{"formula": "calcium molybdenum oxide", "sg": "I4_1/amd", "case": "conduction electrons", "xc": "HSE06 + spin-orbit coupling", "highest power factor over relaxation time (300 K) [×10¹⁰ W/(m K² s)]": 4.4, "highest power factor over relaxation time (600 K) [×10¹⁰ W/(m K² s)]": 12, "highest power factor over relaxation time (900 K) [×10¹⁰ W/(m K² s)]": 19}
{"formula": "Sr2Cu2ZnO2S2", "sg": "I4/mmm", "xc": "r2SCAN + spin-orbit coupling", "undoped carriers of each sign (900 K) [per cm³]": 1.5e+16}